the reaction dmap* + H2O* → Hdmap* + OH* on Ni(111), Hdmap: 1-dimethylamino-2-propanol, dmap: 1-dimethylamino-2-propoxide | harmonic transition-state theory on optB88-vdW//rev-vdW-DF2 (remark: the same calculation in rev-vdW-DF2 missed its lab check on barriers) | common logarithm of the rate constant of the forward reaction in s⁻¹ per site, at 200 °C and unit coverages: 7.2 | common logarithm of the rate constant of the forward reaction in s⁻¹ per site, at 300 °C and unit coverages: 7.9 | common logarithm of the rate constant of the forward reaction in s⁻¹ per site, at 400 °C and unit coverages: 8.4 | log10 of the site-normalized backward rate constant in s⁻¹ at unit coverages, 300 °C: 11.4
NH2/H-terminated Si(100)-(2×1) (one of each per dimer, all NH2 on the same side of the dimer row), band of the symmetric N-H stretch of NH2 bonded to Si (4 modes per cell) at the reacting site before the step N-H* + HfCl4 → N-HfCl3* + HCl, A_cell = 1.2 nm² | rev-vdW-DF2 (remark: not checked against measurements) | IR intensity per cell from the dynamic dipole normal to the surface: 10 km/mol